{"formula": "low-density amorphous structure of InGaZnO₄ at 4.75 grams per cubic centimetre", "case": "Zn atom (bonded to 4 O; 2.26 Å from the defect) at an O vacancy (charge +2; the missing O was bonded to 2 In and 2 Zn; nearest metals Zn at 1.9 Å, Zn at 2.3 Å, In at 2.3 Å, In at 3.0 Å and Zn at 3.3 Å)", "xc": "HSE06 on r2SCAN geometries", "remark": "such values missed their lab check; a learned potential made the glass; the structure isn't a minimum in HSE06; includes a lasting rearrangement of the glass", "quadrupole coupling C_Q of ⁶⁷Zn [MHz]": 37.8}